{"compound": "tetragonal ordered Hf₀.₅Zr₀.₅Se₂", "space_group": "I-4m2, No. 119", "system": "(1 0 0)-oriented surface, 10.5 Å thick layer", "method": "DFT-PBE", "EA [eV]": 5.22}
{"compound": "monoclinic ordered AlP₀.₂₅As₀.₇₅", "space_group": "Cm, No. 8", "system": "(0 1 0)-oriented surface, 4.0 Å thick layer", "method": "HSE06@PBE", "EA [eV]": 3.44}